Calculated properties

Sr2Mg3Pd4 (Cmce)
functional: r2SCAN meta-GGA
ρλ figure of merit along the worst transport axis: 30.6 ×10⁻¹⁶ Ω m²

Mg5In6Sn (Immm)
functional: r2SCAN meta-GGA
ρλ figure of merit along the worst transport axis: 13.2 ×10⁻¹⁶ Ω m²

InCuPt6 (P4/mmm, no. 123)
functional: r2SCAN meta-GGA
ρλ figure of merit along the worst transport axis: 7.32 ×10⁻¹⁶ Ω m²

PdSc2S (Cmcm, no. 63)
functional: r2SCAN meta-GGA
ρλ figure of merit along the worst transport axis: 52.2 ×10⁻¹⁶ Ω m²

In2Ni3S2 shandite
functional: r2SCAN meta-GGA
ρλ figure of merit along the worst transport axis: 37.2 ×10⁻¹⁶ Ω m²

Zn4LaSr (Imm2, no. 44)
functional: r2SCAN meta-GGA
ρλ figure of merit along the worst transport axis: 19.2 ×10⁻¹⁶ Ω m²

Ba9Sb3N2 (P-3m1)
functional: r²SCAN+rVV10
ρλ figure of merit along the worst transport axis: 38.9 ×10⁻¹⁶ Ω m²
degree of spin polarization of the current: 0.0 %

RhNi3Ca2Ge4 (P-4m2, no. 115)
functional: r2SCAN meta-GGA
ρλ figure of merit along the worst transport axis: 38.3 ×10⁻¹⁶ Ω m²

Cs3AgPo (P63/m)
functional: r²SCAN+rVV10
ρλ figure of merit along the worst transport axis: 285 ×10⁻¹⁶ Ω m²

Ti4C2AsS (P-6m2, no. 187)
functional: r2SCAN meta-GGA
ρλ figure of merit along the worst transport axis: 25.1 ×10⁻¹⁶ Ω m²

Rh3Fe6N (R-3m, no. 166)
functional: r2SCAN meta-GGA
ρλ figure of merit along the worst transport axis: 31.4 ×10⁻¹⁶ Ω m²
degree of spin polarization of the current: 74 %

IrLaAsF (P4/nmm, no. 129)
functional: r2SCAN meta-GGA
ρλ figure of merit along the worst transport axis: 190 ×10⁻¹⁶ Ω m²

AgZn6Ga (Amm2)
functional: r2SCAN meta-GGA
ρλ figure of merit along the worst transport axis: 9.31 ×10⁻¹⁶ Ω m²

Sn2MnTl3Te6 (C2/m, no. 12)
functional: r²SCAN+rVV10
ρλ figure of merit along the worst transport axis: 34.5 ×10⁻¹⁶ Ω m²
degree of spin polarization of the current: 31 %

Ce3NiPt2In3 (P-62m)
functional: r2SCAN meta-GGA
ρλ figure of merit along the worst transport axis: 28.8 ×10⁻¹⁶ Ω m²
degree of spin polarization of the current: -48 %

TiZr2As2 (P4/mbm, no. 127)
functional: r2SCAN meta-GGA
ρλ figure of merit along the worst transport axis: 31.5 ×10⁻¹⁶ Ω m²

Cr2GeVTe6 (R3, no. 146)
functional: r²SCAN+rVV10
ρλ figure of merit along the worst transport axis: 72.9 ×10⁻¹⁶ Ω m²
degree of spin polarization of the current: -22 %

BiIn3Ba (I4mm, no. 107)
functional: r²SCAN+rVV10
ρλ figure of merit along the worst transport axis: 32.0 ×10⁻¹⁶ Ω m²

IrRhZr2 (Cmcm, no. 63)
functional: r2SCAN meta-GGA
ρλ figure of merit along the worst transport axis: 43.6 ×10⁻¹⁶ Ω m²

ZrRuSn (P4/nmm)
functional: r2SCAN meta-GGA
ρλ figure of merit along the worst transport axis: 31.8 ×10⁻¹⁶ Ω m²

LiPd6Bi (P4/mmm)
functional: r2SCAN meta-GGA
ρλ figure of merit along the worst transport axis: 16.3 ×10⁻¹⁶ Ω m²

RhCoFe4Si2 (P-4m2, no. 115)
functional: r2SCAN meta-GGA
ρλ figure of merit along the worst transport axis: 13.9 ×10⁻¹⁶ Ω m²
degree of spin polarization of the current: 88 %

In6La5Ba (P2/m, no. 10)
functional: r2SCAN meta-GGA
ρλ figure of merit along the worst transport axis: 37.0 ×10⁻¹⁶ Ω m²

TiPd3 (P63/mmc)
functional: r2SCAN meta-GGA
ρλ figure of merit along the worst transport axis: 34.8 ×10⁻¹⁶ Ω m²

HfTaCN (R3m)
functional: r2SCAN meta-GGA
ρλ figure of merit along the worst transport axis: 14.3 ×10⁻¹⁶ Ω m²

InSr3Li2 (P-3m1, no. 164)
functional: r2SCAN meta-GGA
ρλ figure of merit along the worst transport axis: 39.1 ×10⁻¹⁶ Ω m²

SrAu3 (Pnma)
functional: r2SCAN meta-GGA
ρλ figure of merit along the worst transport axis: 30.8 ×10⁻¹⁶ Ω m²

Ga6AuPd5 (Cmmm, no. 65)
functional: r2SCAN meta-GGA
ρλ figure of merit along the worst transport axis: 11.6 ×10⁻¹⁶ Ω m²

CaLaPd5Ga2 (P4/mmm)
functional: r2SCAN meta-GGA
ρλ figure of merit along the worst transport axis: 24.2 ×10⁻¹⁶ Ω m²

ZnAgCa2 (P2_1/m, no. 11)
functional: r2SCAN meta-GGA
ρλ figure of merit along the worst transport axis: 19.6 ×10⁻¹⁶ Ω m²

Mn3ScC2 (Amm2, no. 38)
functional: r2SCAN meta-GGA
ρλ figure of merit along the worst transport axis: 22.6 ×10⁻¹⁶ Ω m²
degree of spin polarization of the current: -18 %

Sn2AuBa (C2/c, no. 15)
functional: r2SCAN meta-GGA
ρλ figure of merit along the worst transport axis: 38.0 ×10⁻¹⁶ Ω m²